Simulation summary

1. an adlayer of atomic Br on Si-terminated TaSi2(10-12), 1.53 nm² cell: rev-vdW-DF2 (remark: the surface itself rearranges; may be far too high, as forms that rebuild the surface were set aside) work function at an adsorbate density of 9.8 nm⁻² 5.15 eV, mean Bader charge per adsorbate at 9.8 per nm² -0.53 e, work function at an adsorbate density of 10.5 nm⁻² 5.18 eV, mean Bader charge per adsorbate at 10.5 per nm² -0.54 e
2. YAG (yttrium aluminum garnet), ruthenium-for-aluminum substitution, on the 16a site with 6 O neighbours at a mean 1.92 Å: DD-RSH-CAM (remark: a further charge may be stable) lowest stable charge state q -1 e
3. a-In–Ga–Zn–O with cation ratio In:Ga:Zn = 5:1:6, In atom (neighbours O at 2.09, 2.10, 2.15, 2.17 and 2.27 Å; H at 2.13 Å; nearest metal Ga at 3.02 Å; 2.13 Å from the defect) at interstitial H (charge -1; as H on metal; nearest metals In at 2.1 Å, In at 2.2 Å, In at 2.2 Å, In at 2.9 Å and Zn at 2.9 Å): DFT-r2SCAN (remark: such values missed their lab check, which had only other elements; a learned potential made the glass; usually not the lowest form at this charge) ¹¹⁵In quadrupolar coupling constant C_Q -189 MHz, η (EFG) 0.59
4. single N-for-O substitution in an amorphous oxide with cation composition In:Ga:Zn = 4:1:1, at an O site originally bonded to In at 2.12 Å, In at 2.15 Å, In at 2.17 Å, In at 2.20 Å, Fermi level at the conduction band minimum, against ½N2 and ½O2: DD-PBE0 (remark: a learned potential made the glass; not checked against measurements, and a related check on crystals missed; one site in one model) E_f (q = +1) 5.77 eV, E_f (q = -1) 3.85 eV
5. gaseous GeH2F2, name: difluorogermane: r2SCAN-D4//ωB97X-D3(BJ) (remark: not checked against measurements) IE_ad 11.91 eV, EA (adiabatic) 0.27 eV, anion vertical electron detachment energy (VEDE) 2.51 eV
6. monoclinic hafnium dioxide, vacancy on the hafnium sublattice, net spin 0 μB at charge 0 and 1 μB at charge -1: HISS (remark: a lower electronic state was found; the carrier changes its orbital on the way; one vibration describes it poorly; such barriers missed their lab check, and real ones can be far lower) Marcus barrier for electron capture in charge state 0 0.01 eV
7. GaCl(OH)⁺ + Cl + 2e⁻ channel in electron ionization of gaseous GaCl2(OH): ωB97M-V//ωB97X-D3(BJ) (remark: not checked against measurements) minimum energy thermochemically required for the reaction at 0 K 12.14 eV
8. ruthenium metal (Ru) (space group #194), Cd solute atom at an Ru lattice site, coherent TB on (10-11),: RPBE on r2SCAN geometries (remark: not checked against measurements) segregation energy at the smaller site in the fault plane (negative = bound) -0.024 eV, segregation energy at the lowest-energy site near the fault (negative = bound) -0.256 eV
9. an O vacancy near the interface of monoclinic HfO2(001) on amorphous SiO2, 1.5 Å into the monoclinic HfO2 from interface 1, at a site bonded to 3 Hf: HISS (remark: one site in one model; the same calculation in HSE06 missed its lab check) E_t − E_V (+2/+1, m-HfO2) 3.93 eV, E_t − E_V (+1/0, m-HfO2) 4.61 eV, E_t − E_V (0/-1, m-HfO2) 6.09 eV
10. Al-terminated θ-CuAl2(110) with 8.0 F atoms per nm², deposited at random and annealed, mean of 2 samples, cut with its top layer 1.35 Å above the next (Al) layer, termination variant 1, 163 Å² surface cell: DFT-r2SCAN d_Al-F (mean, added atom–substrate bonds) 1.82 angstrom
11. indium gallium zinc oxide (InGaZnO4) (space group #10), lithium-nitrogen pair (Li_{Zn}–N_{O}), Ga and Zn ordered in rows, charge -1, spin 1/2, on the O site with 2 Ga and 2 Zn at a mean 2.03 Å, about Cs symmetry: DD-PBE0 on HSE06 geometries integrated spin density summed over all Ga sites -0.01 electrons, integrated spin density summed over all In sites 0.00 electrons, integrated spin density summed over all Li sites 0.01 electrons, integrated spin density summed over all N sites 0.88 electrons, integrated spin density summed over all O sites 0.12 electrons, integrated spin density summed over all Zn sites 0.00 electrons
12. orthorhombic molybdenum hemicarbide, r2SCAN structure, axes a < c < b: DFT-PBEsol ballistic-limit conductance per cross-sectional area, current crossing the (111) plane 0.731 ×10¹⁵ S/m²
13. wurtzite GaN (space group P63mc), As on N's site next to a vacancy of Ga, charge -2, spin 1/2, about Cs symmetry, nucleus: Ga with 3 N at 1.94 to 1.97 Å and 1 As at 2.37 Å, 2.37 Å from the atom with the most spin: DFT-HSE06 (remark: the isotropic part lacks core polarization) A_iso(⁶⁹Ga) 73.7 MHz, anisotropic part (A∥ − a_iso)/2 of the ⁶⁹Ga hyperfine interaction 10.5 MHz
14. fluorinated anatase TiO2(101), with 5.2 terminal F and 5.2 bridging F per nm², surface O atom (bonded to 3 Ti; 3.4 Å below the surface's top heavy atom; one of 6 alike): r2SCAN ΔSCF on r2SCAN+rVV10 geometries (remark: its lab check passed, but had no case like this) O 1s core ionization energy (vacuum-level reference, calibrated using one measured peak) 537.31 eV, O 1s core-level shift with respect to the substrate line -0.03 eV, initial-state contribution to the O 1s core-level shift relative to the substrate peak -0.13 eV, screening component of the substrate-referenced oxygen 1s binding-energy shift 0.10 eV
15. gas-phase dissociation CuH(acac) → CuH + acac, acac: acetylacetonato: PBE0-D3(BJ)//ωB97X-D3(BJ) (remark: not checked against measurements) bond dissociation energy (BDE) at 0 K 2.62 eV
16. anatase TiO2 with 2 Zn for Ti and 2 O vacancies in 8 formula units, lowest arrangement found, stress-free, space group P21, the ideal anatase cell's axes a ≤ b, single domain at 0 K and fixed strain: r2SCAN+rVV10 with PBEsol's Born charges and ε∞ (remark: this method missed its lab check; the anatase cell is probably only metastable; the anatase cell is partly reconstructed) orientationally averaged static dielectric constant 19.6, static dielectric constant along a 15.4, static κ along the b axis 23.7, static k value in the c direction 19.6
17. NHNH on the mixed hafnium/nitrogen-terminated HfN (100) surface: optB88-vdW//rev-vdW-DF2 (remark: the same calculation in rev-vdW-DF2 missed its lab check on binding energies; the program warned about an electronic state) adsorption free energy in the harmonic approximation at 200 °C and 10 Pa -1.96 eV, adsorption free energy in the harmonic approximation at 300 °C and 10 Pa -1.71 eV, adsorption free energy in the harmonic approximation at 400 °C and 10 Pa -1.46 eV
18. gallium(III) phosphide (GaP), ruthenium-for-gallium substitution, net spin 2 μB at charge -1 and 3 μB at charge -2: DFT-r2SCAN (remark: the spin is unsure; this method missed its lab check) (-1/-2) CTL above the VBM 1.60 eV, (-1/-2) CTL below the CBM 0.25 eV
19. α-quartz silicon dioxide, nitrogen-copper pair (N_{O}–Cu_{i}), charge +1, spin 1/2, about C1 symmetry, nucleus: N with 2 Si at 1.68 Å and 1 Cu at 1.82 Å, part of the defect, 1.82 Å from the atom with the most spin: DD-PBE0 on HSE06 geometries ¹⁴N isotropic hyperfine coupling constant 5.94 MHz, ¹⁴N dipolar HFCC A_dip (A∥ = A_iso + 2A_dip) 6.10 MHz, ¹⁴N nuclear quadrupole coupling constant -1.70 MHz, ∫(ρ↑ − ρ↓) dV over the atom's Voronoi cell 0.108 electrons
20. HCHO on Si-terminated hexagonal MoSi2(10-11): rev-vdW-DF2 (remark: this method missed its lab check) adsorption energy E_ads (negative = bound) -1.91 eV, ΔE_f (vs. CH4(g), H2O(g), H2(g)) 0.43 eV
21. gas-phase reaction Hf(CH3O)(MeCp)2(CH3) + Si(NH2)4 → Hf(MeCp)2(CH3)(NH2) + Si(NH2)3(OCH3), second reactant: a molecular model of an amino group; surface modeled: silicon nitride: PBE0-D3(BJ)//ωB97X-D3(BJ) (remark: not checked against measurements) enthalpy change of the reaction at 298 K 18.2 kJ/mol
22. short-circuited SrIrO3(001)/wurtzite AlN(0001)/SrIrO3(001) capacitor with IrO2-terminated electrodes, 8 cation planes thick, cubic perovskite SrIrO3 strained to fit the film, single domain: PBEsol with a finer k-mesh on r2SCAN+rVV10 geometries (remark: the same calculation in r2SCAN+rVV10 missed its lab check; an electrode reconstructed; an interface reacted; includes any change in the interface's bonding) change in electron Schottky barrier height on polarization reversal (P away from minus toward the electrode) 0.45 eV
23. the Σ33 (118)[1-10] symmetric tilt grain boundary in bcc Ta: r2SCAN + Landauer transport (remark: this method missed its lab check) RA 0.626 fΩ m², average reflection probability R 52.5 %, Landauer G/A 0.8395 ×10¹⁵ S/m²
24. CO2 adsorbed on Ru/Si-terminated CsCl-type RuSi(110): optB88-vdW//rev-vdW-DF2 (remark: the same calculation in rev-vdW-DF2 missed its lab check on binding energies) adsorption free energy in the harmonic approximation at 200 °C and 10 Pa 0.73 eV, adsorption free energy in the harmonic approximation at 300 °C and 10 Pa 0.92 eV, adsorption free energy in the harmonic approximation at 400 °C and 10 Pa 1.10 eV
25. beta-trisilicon tetranitride, carbon-vacancy pair (C_{Si}–V_{Si}), charge 0, spin 1, about C1 symmetry, nucleus: Si with 4 N at 1.70 to 1.84 Å, 3.02 Å from the atom with the most spin: PBEsol on HSE06 geometries (remark: the ground state is unsure) ∫(ρ↑ − ρ↓) dV over the atom's Voronoi cell 0.002 electrons
26. second intermediate in the aqueous oxidation of the Ga-P bond of Ga(OH)2(H2O)-PH2 (a cluster model of GaP) by H2O2 with H3O⁺, 3 further explicit waters, etchant at 1 mol/L, its parts already together, multistep oxidation; at this point: with the bond whole and no new group other than water on the metal after the oxidant has split: ωB97M-V/SMD//B3LYP-D4 Ga-P Wiberg bond order (bond to the leaving group) 0.81, IAO atomic charge at the Ga centre 1.15 e, leaving-phosphorus IAO charge 0.98 e
27. (31-40) 180° domain wall in wurtzite CuI, an IDB* with a kink every 3½ cells, whose step moves those kinks: r2SCAN+rVV10 (remark: this method missed its lab check) expansion normal to the domain wall -11 pm
28. a-In–Ga–Zn–O with cation ratio In:Ga:Zn = 1:3:2, O vacancy (charge +1; the missing O was bonded to 2 Ga and 2 Zn; nearest metals Zn at 1.4 Å, Ga at 1.8 Å, Zn at 2.3 Å, Ga at 2.3 Å and Ga at 3.4 Å): DFT-HSE06 (remark: not checked against measurements; a learned potential made the glass) energy above the average of the two neighbouring charge states (positive values indicate a form that is never stable) 0.94 eV
29. polar orthorhombic ZrO2 (space group Pca2_1) with 6.25% of the cations replaced by Gd and 6.25% by Ta, stress-free, one quasi-random Zr28Gd2Ta2O64 cell, single domain, axis 1 the long one and 3 along the polarization as counted from fluorite: DFT-r2SCAN (remark: not checked against measurements) piezoelectric coefficient e33 -1.59 C m⁻², piezoelectric coefficient e31 -2.11 C m⁻², piezoelectric coefficient e32 -1.92 C m⁻², piezoelectric coefficient e15 -0.31 C m⁻², piezoelectric coefficient e24 0.78 C m⁻²
30. the gas-phase reaction BiMe2(OSiMe3) → BiMe2 + OSiMe3: a collision-limit estimate on CCSD(T)//PBE0-D3(BJ) (remark: not checked against measurements) upper limit of log10 k∞ (k∞ in s⁻¹) at 200 °C -17.4, upper limit of log10 k∞ (k∞ in s⁻¹) at 300 °C -11.0, upper limit of log10 k∞ (k∞ in s⁻¹) at 400 °C -6.6
31. zinc telluride (ZnTe), aluminum-for-zinc substitution: r2SCAN+rVV10 with HSE06 band edges (remark: spin-orbit coupling matters here, and is left out; a charge may not be stable; this method missed its lab check) (+1/-1) CTL above the VBM 2.22 eV, (+1/-1) CTL below the CBM 0.10 eV
32. bromine-assisted abstraction N2H4* + Br* → NH2NH* + HBr* on Mo(110) precovered with 3.6 Br per nm², 1.12 nm² cell: r2SCAN+rVV10//rev-vdW-DF2 (remark: the same calculation in rev-vdW-DF2 missed its lab check on clean surfaces' barriers; the clean surface's value is doubtful) transition-state destabilisation relative to the clean surface, both energies referenced to the gas (positive = less stable) 0.38 eV